Within r2SCAN, HfPd₂Si₂ (space group I4/mmm, #139) is found to have a number of 5d electrons per hafnium atom in filled states of 3.0, a Hf 5d-band center vs. EF (occupied states) of -2.70 eV, a number of 4d electrons per palladium atom in filled states of 9.3, a Pd 4d-band center vs. EF (occupied states) of -4.28 eV, a number of 3p electrons per silicon atom in filled states of 3.0 and a Si 3p-band center vs. EF (occupied states) of -4.42 eV.
Within r2SCAN+U+rVV10, LiCr₃Cl₈ (space group R3̄m, #166) is found to have a net magnetization of 0.9 μ_B/atom.
BaMg₄Zn (space group Pmma, #51) was studied in r2SCAN, where its 44 component of the elastic stiffness tensor in Voigt notation equals 25.1 GPa, its 55 component of the elastic stiffness tensor in Voigt notation equals 9.3 GPa and its 66 component of the elastic stiffness tensor in Voigt notation equals 35.3 GPa.
Dy₃Co₂Ge₄ (space group C2/m, #12) was studied in r2SCAN, where its number of 5d electrons per dysprosium atom in filled states equals 2.3, its Dy 5d-band center vs. EF (occupied states) equals -2.67 eV, its number of 3d electrons per cobalt atom in filled states equals 7.9, its Co 3d-band center vs. EF (occupied states) equals -2.09 eV, its number of 4s electrons per germanium atom in filled states equals 1.4 and its Ge 4s-band center vs. EF (occupied states) equals -8.98 eV.
Cu₅Te₂S₂ (space group C2/m, #12) was studied in r2SCAN, where its width of the photon-energy range with hyperbolic dispersion equals 0.29 eV and its mean interband ε″ (800–2500 nm) equals 13.
La₃Mg₂In₄ (space group C2/m, #12) was studied in r2SCAN, where its 46 component of the elastic stiffness tensor in Voigt notation equals 1.7 GPa.
Within r2SCAN+rVV10, Ba₂RhBiN (space group P4/mmm, #123) is found to have a real relative permittivity (n² − k²) at 633 nm of 2.3 and an ε2 at 633 nm of 5.1.
Mg₅Ga₂Bi (space group I4/mcm, #140) was studied in r2SCAN, where its resistivity–mean free path product along the worst axis equals 23.5 ×10⁻¹⁶ Ω m².
Within HSE06, CsNiPS₄ (space group I4/mcm, #140) is found to have a theoretical direct gap Eg^dir of 3.08 eV and a theoretical band gap in the presence of spin-orbit coupling of 2.96 eV.
Within r2SCAN, Ti₃Se₅ (space group P1̄, #2) is found to have a volume dependence of the magnetic moment, ∂ln m/∂ln V of 7.75 and a bulk modulus −V(∂P/∂V) of 51.5 GPa.
Mg₇Au₂Sn (space group I4/mmm, #139) was studied in r2SCAN, where its imaginary part of the interband dielectric function at 3 eV equals 9.7 and its imaginary part of the interband dielectric function at 5 eV equals 2.4.
Within r2SCAN+rVV10, Sr2LaTe3 (space group P-3m1) is found to have a bulk modulus B of 44 GPa.